hexagonal Ca2Pd [P-62m], (10-10)-oriented surface, 6.8 Å film | PBEsol | surface energy: 0.57 J m⁻²
Mg3PtAu2 [P4/mmm], (101) surface, 9.1 Å film | r2SCAN+SOC (remark: doubtful: it includes the strain energy of another functional's geometry) | surface energy: 1.29 J m⁻²
rhombohedral Sr2CuGa [R3m], (11-20)-oriented surface, 8.7 Å film | HISS (remark: doubtful: it includes the strain energy of another functional's geometry) | surface energy: 0.63 J m⁻²
trigonal CsCrVCl6 [P312], (11-20)-oriented surface, 12.4 Å film | BEEF-vdW (remark: doubtful: it includes the strain energy of another functional's geometry) | surface energy: 0.26 J m⁻²
orthorhombic ordered Cd0.5Zn0.5S [Pna21], (100)-oriented surface, 10.2 Å film | r2SCAN | surface energy: 0.45 J m⁻²
rhombohedral VGaO2 [R-3m], (11-20)-oriented surface, 5.5 Å film | HSE06 (remark: doubtful: it includes the strain energy of another functional's geometry) | surface energy: 0.64 J m⁻²
TiSi2-type titanium digermanide, (010)-oriented surface, 6.4 Å film | SevenNet-0 (machine-learned potential) | surface energy: 0.82 J m⁻²
rhombohedral Co2Pd3Ni2 [R3m], (11-20)-oriented surface, 5.2 Å film | SevenNet-l3i5 (machine-learned potential) | surface energy: 1.56 J m⁻²
hexagonal Ti3Ir2Ge3 [P-62m], (10-10)-oriented surface, 18.3 Å film | PBEsol | surface energy: 2.24 J m⁻²
Al2SiTe [I-42d], (110) surface, 14.7 Å film | HSE06 | surface energy: 0.71 J m⁻²
tetragonal Sc5Ru4Au [P4/mmm], (101)-oriented surface, 9.4 Å film | LDA (remark: doubtful: it includes the strain energy of another functional's geometry) | surface energy: 2.48 J m⁻²
tetragonal Y5PdCu4 [P4/mmm], (101)-oriented surface, 10.1 Å film | PET-OMat-S (machine-learned potential) | surface energy: 1.14 J m⁻²
orthorhombic Ag2SnSe3 [Imm2], (010)-oriented surface, 18.9 Å film | HSE06 (remark: doubtful: it includes the strain energy of another functional's geometry) | surface energy: 0.15 J m⁻²
orthorhombic Ti3TaMo8 [Immm], (001)-oriented surface, 9.5 Å film | PET-OMat-S (machine-learned potential) | surface energy: 3.47 J m⁻²
monoclinic Ba3Pd7In2 [C2/m], (100)-oriented surface, 9.4 Å film | HSE06 (remark: doubtful: it includes the strain energy of another functional's geometry) | surface energy: 0.81 J m⁻²
rhombohedral MgCu2Se2 [R-3m], (11-20)-oriented surface, 11.7 Å film | HSE06 | surface energy: 0.46 J m⁻²